Formula  System  Functional  Remark  Mixing energy relative to isostructural WS2 and TaS2 sheets [meV/atom]
W2TaS6  free-standing 2D crystal  DFT (r2SCAN)  doubtful: the cell and its end members may not have kept one structure  12.38